Computed values

Within r2SCAN+rVV10, As2Cu3K3 (R-3m) is found to have a shear modulus μ of 14 GPa and an elastic modulus (E) of 37 GPa.

Within r2SCAN+rVV10, IMnS (Pmmn) is found to have a magnetic moment per atom of 1.33 Bohr magnetons per atom.